Calculated properties

LiNiPdSi (F-43m)
functional: DFT-r2SCAN
mean atomic volume: 12 Å³ per atom

Hf2ON2 (P-3m1)
functional: DFT-r2SCAN
mean atomic volume: 12 Å³ per atom